First-principles data

With DFT-r2SCAN, we obtain for PbNi3Ca8 (space group Pm) a ⟨d⟩ from the Pb site to its 2 NNs of 2.684 Å.